DFT results

With transition-state theory on r2SCAN+rVV10, we obtain for the reaction Hf(NMe2)4 → Hf(NMe2)3* + NMe2* (Hf(NMe2)4 = tetrakis(dimethylamido)hafnium) at a full inhibitor layer of octylphosphonic acid (bound by OctPO3H2 → PC8H18O3* + ½ H2; 5.4 per nm²) on bare Cu(111) (1.48 nm² cell, gas at 10 Pa) (remark: not checked against measurements; a surface atom is drawn up, over an unknown barrier; from a constrained structure, not a true saddle; its electronic state is in doubt; the final products' energy is unknown; the inhibitors move aside, over an unknown barrier; with estimated vibrations) a common logarithm of the net per-site reaction rate in s⁻¹ at 150 °C, competition from other reactions ignored of -56.6, a common logarithm of the net per-site reaction rate in s⁻¹ at 250 °C, competition from other reactions ignored of -46.8 and a common logarithm of the net per-site reaction rate in s⁻¹ at 350 °C, competition from other reactions ignored of -40.1.

Calculations on tricarbonyl(trimethylenemethane)ruthenium adsorbed on α-cristobalite SiO2(101) with a surface OCH3 density of 4.9 nm⁻² (in-plane cell area 1.63 nm²) with transition-state theory on optB88-vdW//r2SCAN+rVV10 (remark: not checked against measurements) yield an activation energy of non-dissociative desorption at 250 °C (Arrhenius) of 0.55 eV, a base-10 logarithm of the rate constant for desorption of the intact molecule in s⁻¹ at 150 °C of 10.3, a base-10 logarithm of the rate constant for desorption of the intact molecule in s⁻¹ at 250 °C of 11.6, a base-10 logarithm of the rate constant for desorption of the intact molecule in s⁻¹ at 350 °C of 12.4 and a base-10 logarithm of the rate constant for desorption of the intact molecule in s⁻¹ at 450 °C of 13.0.

With rev-vdW-DF2//r2SCAN+rVV10, we obtain for the reaction Ru(PhEt)(Et-chd) → Ru(PhEt)* + Et-chd (Ru(PhEt)(Et-chd) = (1-ethyl-1,4-cyclohexadiene)(ethylbenzene)ruthenium) on OH-terminated amorphous InGaZnO4 (6.9 OH nm⁻²) (in-plane cell area 1.16 nm²) (remark: not checked against measurements; one patch of a glass that a learned potential made; the slab has a lower form) an E(adsorbed products) − E(separated reactants) of -0.28 eV, a reaction energy from the separated reactants to the separated products of 0.45 eV, an overall energy change from isolated reactants to isolated products (with annealing of the surface) of 0.26 eV and an E_des of the gaseous product of 0.73 eV.

With r2SCAN+rVV10, we obtain for the reaction C2H5S* → C2H4 + S* + H* at a full inhibitor layer of ethanethiol (bound by EtSH → C2H5S* + ½ H2; 5.0 per nm²) on clean TiN(100) (in-plane cell area 1.78 nm²) (remark: this method missed its lab check on layers' densities and losses) an energy barrier of 2.20 eV, a reaction energy to the adsorbed products of 2.00 eV, a reaction energy to the separated products of 2.05 eV and an E_des of the gaseous product of 0.05 eV.